a MoW(010) slab (Cmmm, No. 65) (6.7 Å thick film) was studied in vdW-DF, where its work function equals 4.5 eV.